| formula | functional | singlet–triplet splitting E(singlet) − E(triplet) [eV] |
|---|---|---|
| VV in its neutral charge state with a cap of three tin atoms in 3C-SiC subjected to a strain of (+2, +2, +2)% | r²SCAN with broken-symmetry determinants | 0.19 |
| negatively charged NV center with three cap-site silicon atoms in diamond strained by (+1.2%, +1.2%, 0%) | r²SCAN energies of spin-polarised determinants | 0.23 |
| NV⁻ in 3C-SiC with side C+C at (+2, +0.6, 0)% strain | r²SCAN energies of spin-polarised determinants | 0.035 |